According to HSEsol, rhombohedral NiF3 (space group R-3c) has a highest spin moment of any atom of 1.082 μB.
At the TASK level, CoGa2Se4 (space group #121) (ε_biax = -1.5% in the (001) plane) shows a highest spin moment of any atom of 2.488 μB.